r²SCAN run on Pd5AuTe (P4/mmm), (001) surface finished: work function = 4.84 eV
r²SCAN run on Zr₂GaN(213̄0) surface (No. 194) finished: work function = 3.08 eV
r²SCAN run on Y₄NiRh₃ (No. 47) finished: density = 7.60 g/cm³, energy above competing phases = 18 meV/atom, cohesive energy = 5.41 eV/atom, states at Fermi level = 0.54 per eV per atom
r²SCAN run on ScCu₆Si₂(111) surface (No. 123) finished: work function = 4.42 eV
r²SCAN run on CdZn4S5 (Cmc21), (100) surface finished: surface energy = 0.47 J/m2
rev-vdW-DF2 run on CsNaSn (No. 164) finished: formation energy = -0.21 eV/atom
r2SCAN+rVV10 run on ZrGe2O6 (Pbcn), (310) surface finished: surface energy = 1.66 J/m2
r²SCAN run on quaternary Heusler TiFeCoAl(111) surface, no spin (remark: may be polar) finished: surface energy = 3.41 J/m2